DFT results

crystal	method	distance to the nearest Ag atom (at its lowest site) [Å]	height above the clean surface's outermost atom (at its lowest site) [Å]	Bader charge (at its lowest site) [e]	magnitude of its Hirshfeld spin moment (at its lowest site) [μB]	energy in the hcp hollow less that in the fcc hollow [eV]
isolated V adatom on Ag(111)	r²SCAN+rVV10	2.71	2.07	0.65	3.59	0.008